Simulation summary

[DFT (r2SCAN)] B2Ho in No. 191, (10-10) surface, terminated by B over B: work function = 4.92 eV